Calculated properties

HSE06 at r²SCAN's lattice predicts that Zn-site Sn adjacent to a H interstitial defect in zincite (zinc oxide) (charge +1, Cs symmetry, local vibrational mode: the 2nd highest of 4, a bend or wag of H across its bond to O) has a harmonic frequency of 935 cm^-1.
rev-vdW-DF2 on r²SCAN+rVV10 geometries gives one Kr atom in non-crystalline ZrO2 (at one cell's limiting aperture, a ring window of 5 Zr and 5 O atoms, centered 1.78 Å from the closest atom of the undeformed glass, nearest contact Kr–O 2.50 Å) (remark: not checked against measurements; a learned potential made the glass; bonds of the glass change; a lower path may be missing) a gas permeation barrier, taken as the maximum insertion energy along the easiest path through the glass with respect to the free gas of 6.44 eV and an overall diffusion barrier along the optimal minimum-energy path (MEP) through the glass, referenced to the lowest-energy site of 4.41 eV.
harmonic transition-state theory on r²SCAN+rVV10//rev-vdW-DF2 gives the splitting of CHCC* into CH* and C2* on the NbSi2(10-12) surface with silicon as the outermost layer (remark: the same calculation in rev-vdW-DF2 missed its lab check on barriers; the surface itself rearranges) a log10(k1/s⁻¹), forward step, T = 200 °C of -2.0, a log10(k1/s⁻¹), forward step, T = 300 °C of 0.6 and a log10(k1/s⁻¹), forward step, T = 400 °C of 2.4.
DFT-LDA gives perovskite-structured KNbO3 ((001)-oriented film under 0% biaxial strain, space group R3m) (remark: not checked against measurements) a strain energy relative to the unstrained cell of 0.0 meV per formula unit and an avg. in-plane stress (tensile +, compressive −) of 0.0 GPa.
rev-vdW-DF2//r²SCAN+rVV10 predicts that the etch reaction ScF3(s) + 2 H(Me2amd)(g) → ScF(Me2amd)2(g) + 2 HF(g) (Me2amd = N,N'-dimethylacetamidinate) of ScF3(s) (Pm-3m) (remark: only r2SCAN+rVV10 has a lab check's verdict) has a ΔE_overall per atom removed of 3.76 eV.
RPBE//r²SCAN+rVV10 gives the etch step *Co + *I → CoI(g) (the Co is an adatom, and takes I from the terrace) on Co(0001) at a terrace loading of 1.2 I/nm² (0.84 nm² slab cell) (remark: not checked against measurements; the open-shell product is less sure) a reaction energy including product desorption of 3.02 eV and a reaction energy of the product desorption step of 2.95 eV.
rev-vdW-DF2 predicts that atomic bromine adsorbed on molybdenum (111) has a nearest-neighbour Br_ads–Mo_surf distance of 2.63 Å.
scalar-relativistic CCSD(T) gives an isolated pair of neutral Na and Ti atoms (lowest electronic state found, spin-unrestricted) (remark: unlike r2SCAN's) an excess of α over β electrons at an interatomic distance of 1 Å of 1.
transition-state theory on HSE06-D3(BJ)//r²SCAN+rVV10 gives the etch step (*Si)2(*SiI)SiI + HI(g) → (*Si)(*SiI)SiI2 + *SiH (HI breaking the Si-Si back bond) on Si(100)-2×1 with the dangling bond of every dimer atom saturated by one I (A_cell = 1.18 nm²) (remark: r2SCAN+rVV10 missed its lab check on barriers; a lower path may exist; includes the strain of a crowded layer) a log₁₀ of the barrier-crossing rate (s⁻¹ per free site) from the gas phase at 25 °C and 1 Torr of -39.9, a log₁₀ of the barrier-crossing rate (s⁻¹ per free site) from the gas phase at 250 °C and 1 Torr of -21.8, a log₁₀ of the barrier-crossing rate (s⁻¹ per free site) from the gas phase at 600 °C and 1 Torr of -12.0, a log10 of the rate constant in s⁻¹ for passage from the adsorbed state through the TS at 25 °C of -34.9, a log10 of the rate constant in s⁻¹ for passage from the adsorbed state through the TS at 250 °C of -14.9 and a log10 of the rate constant in s⁻¹ for passage from the adsorbed state through the TS at 600 °C of -4.3.
a mean-field microkinetic model on RPBE//rev-vdW-DF2 (worse than guessing on published processes) gives thermal ALD of Ru on Ru(0001) from Ru(CH2CHCH2)2(cod), then O3, then H2 (doses: 10 Pa for 2 s then 100 Pa for 10 s then 100 Pa for 10 s, with 5 s purges, cod: 1,5-cyclooctadiene) (remark: this model missed its lab check; the model has no sink for the precursor's carbon, so any that stays limits growth; no growth of Ru, with solid RuO2 favoured; that may be false, as this functional puts deposition too far uphill) a net Ru GPC at 100 °C of 0.00 atoms/nm².
HSE06 on r²SCAN geometries gives a Zn atom (bonded to 4 O; 2.98 Å from the defect) at an O vacancy (charge +2; the missing O was bonded to 2 Ga and 1 Zn; nearest metals Ga at 2.1 Å, Zn at 2.2 Å, Ga at 2.6 Å, Zn at 3.0 Å and In at 3.2 Å) in amorphous InGaZnO4 (a-InGaZnO4) (remark: such values missed their lab check; a learned potential made the glass; the sign means little, as η is near 1) a ⁶⁷Zn NMR quadrupolar coupling parameter C_Q of -28.3 MHz.
r²SCAN predicts that Ru at the coincidence interface between Cu(111) and bcc Ta(110) (substituting on the most open Cu site, one solute atom per 0.78 nm², matched at 14:10 surface cells, rotated by 10.2°, Ta strained by 3.1% and -2.7%) (remark: not checked against measurements; an idealized interface, with no sites tried inside the Ta) has a segregation energy ΔE_seg from a bulk Cu substitutional site (negative if bound) of -1.23 eV.
r²SCAN + Boltzmann transport with a constant mean free path gives mitrofanovite Pt3Te4 (R-3m, No. 166) (r2SCAN-optimized geometry) (remark: not checked against measurements; without dispersion, so weakly bound layers or chains may lie too far apart) a Δρ⊥/ρ0 (orbital, averaged over three axes, Bλ = 100 T·nm) of 1.4 %, a Δρ⊥/ρ0 (orbital, averaged over three axes, Bλ = 1000 T·nm) of 45 %, a longitudinal orbital MR (three-axis average, field × mean free path = 100 T nm) of 1.4 % and a longitudinal orbital MR (three-axis average, field × mean free path = 1000 T nm) of 48 %.
HSE06-D3(BJ)//r²SCAN+rVV10 gives the reaction [C3H4F3S]* + MoCl5 → Cl* + [C3H4F3S]MoCl4 at a full inhibitor layer of CF3C2H4SH (bound by CF3C2H4SH + NH2* → C3H4SF3* + NH3; 3.4 per nm²), less one molecule per cell, on a-Si3N4 surface bearing 4.3 NH2 groups and 4.3 NH groups per nm² (in-plane cell area 1.16 nm²) (remark: not checked against measurements; its edge-sharing tetrahedra may be unusually reactive; one patch of a glass that a learned potential made; the reference layer relaxed to a lower form; the slab has a lower form) an apparent activation energy relative to the separated reactants of 0.02 eV, an ETS − EIS, with the adsorbed state as initial state (IS) of 1.18 eV, an adsorbed-product state energy with respect to the isolated reactants of -1.27 eV and a net reaction energy with reactants and products at infinite separation of -0.21 eV.
r²SCAN+rVV10 predicts that one Ar atom in amorphous Al3O3N (at one cell's bottleneck, in a ring of 5 Al, 1 N and 4 O atoms, centred 0.71 Å from the nearest atom of the undisturbed glass, closest contact Ar to Al 2.36 Å, at the transition state) (remark: a learned potential made the glass; bonds of the glass change; one of the path's saddles is unconfirmed, so the barrier may be too low) has a highest harmonic frequency from the guest-only partial Hessian of 360 cm^-1 and a 2nd largest harmonic wavenumber of the guest species with the host immobilized of 260 cm^-1.
r²SCAN+rVV10 gives a C atom (bonded to H and 2 C, and to W of the surface; C-C 1.44 to 1.46 Å, C-surface W 2.51 Å) of intact adsorbed pyridine on bare W(110) (coverage 0.88 per nm²) a bond length d(C-H) of 1.09 Å and a height h above the top non-H atom of the adsorbate-free slab of 2.2 Å.
PBEsol on HSE06 geometries predicts that O-site S in monoclinic hafnium oxide (P2_1/c, No. 14) (charge -1, spin 1/2, on the O site with 3 Hf at a mean 2.08 Å, about C1 symmetry, nucleus: Hf with 7 O at 2.05 to 2.26 Å, 5.58 Å from the atom with the most spin) has a net unpaired spin inside the atomic Voronoi polyhedron of 0.009 electrons.
PW6B95-D3(BJ)//ωB97X-D3(BJ) gives the product adduct in the gas-phase ligand-exchange reaction of MoO2F2 with Si2H6 to give MoH(O)2F and SiH3SiH2F (multiplicity: singlet) (remark: not checked against measurements) a ΔH(298 K) relative to separated reactants of -20.1 kJ mol⁻¹.
r²SCAN with semicore states predicts that a Ga atom (bonded to 4 O at 1.81 to 1.87 Å) in gallium zinc oxide (amorphous, 1 Ga per 2 Zn) (defect-free, melt-quenched sample 1) (remark: such values missed their lab check; a learned potential made the glass) has a quadrupole interaction constant C_Q of the ⁷¹Ga nucleus of -10.8 MHz.
HSE06 on r²SCAN geometries gives an In atom (neighbours O at 2.11, 2.14, 2.17, 2.26, 2.28 and 2.61 Å; nearest metal In at 3.22 Å; 4.19 Å from the defect) at an O vacancy (charge +1; the missing O was bonded to 4 In; nearest metals In at 2.2 Å, In at 2.2 Å, In at 2.3 Å, In at 2.7 Å and In at 3.8 Å) in amorphous mixed oxide of indium, gallium and zinc in the atomic proportions 4:1:1 (remark: not checked against measurements; a learned potential made the glass; it may ionize in a larger cell; this method's Ga and In couplings were 30 to 70% too small in two measured radicals; the isotropic part lacks core polarization; this form is never the stable one in HSE06) a ¹¹⁵In isotropic hyperfine coupling constant of 204 MHz, a weakest principal hyperfine coupling to the indium-115 nucleus of 202 MHz, an intermediate-magnitude principal value of the ¹¹⁵In hyperfine tensor of 202 MHz and an A_max(¹¹⁵In) (hyperfine principal value of largest magnitude) of 207 MHz.
GGA-PBEsol predicts that silver as a solute on the (111) face of cubic nickel (Ni) (Fm-3m, No. 225) (Ag adatom bound to the {100}-microfaceted (A) step of unreconstructed (557), terrace width 12.0 Å, Ag spacing 7.3 Å along the step) has a z − z(unrelaxed step edge) of 0.17 Å, a signed horizontal distance from the ideal, unrelaxed step edge (downhill positive) of 2.20 Å and a minimum Ag-Ni distance of 2.58 Å.
r²SCAN-D4/SMD//B3LYP-D4 predicts that the aqueous cleavage of the Si-N bond of Si(NHSiH3)2(NH2)-NHSiH3 (a cluster model of silicon nitride) by HF with H3O⁺ (3 further explicit waters, etchant at 1 mol/L, its parts already together, associative path) (remark: this method missed its lab check; in ωB97M-V/SMD it lies below a neighboring minimum, so is no barrier from that side) has a relative Gibbs energy of TS2 (hydrogen transfer, 25 °C, separated reactants as zero) of -60.8 kJ mol⁻¹.
PBE0-D3(BJ)//ωB97X-D3(BJ) gives the gas-phase ion-pair formation e⁻ + BBr3(PMe3) → BBr2(PMe3)⁺ + Br⁻ + e⁻ (remark: not checked against measurements) a reaction threshold energy from thermochemistry at 0 K of 6.13 eV.
ωB97M-V//ωB97X-D3(BJ) predicts that the gas-phase ligand-exchange reaction Pt(CH2CHCH2)2 + AlCl3 → Pt(CH2CHCH2)Cl + Al(CH2CHCH2)Cl2 has an Eckart tunneling correction factor for the highest transition state at 100 °C of 1, an Eckart tunneling correction factor for the highest transition state at 200 °C of 1, an Eckart tunneling correction factor for the highest transition state at 300 °C of 1 and an Eckart tunneling correction factor for the highest transition state at 400 °C of 1.